## GaP (gallium(III) phosphide) (space group No. 36)
HSE12 results
computed Eg: 2.45 eV
experiment: GaP (phase not stated): band gap = 2.2 eV (probably indirect, optical absorption)

## ordered Mg0.4Hg0.4Zn0.2S (space group No. 160), in the Cd2Hg2ZnS5 lattice
LAK results
computed Eg: 1.05 eV

## HfTaIr2 (space group No. 6)
DFT-HSE06 results
computed Eg: 0.00 eV

## orthorhombic silicon disulfide (space group No. 72), -1.5% axial strain along [100] at fixed cross-section
rev-vdW-DF2 results
remark: doubtful: it relaxed to a cell whose proportions differ from the given one's by over 8%
computed Eg: 2.50 eV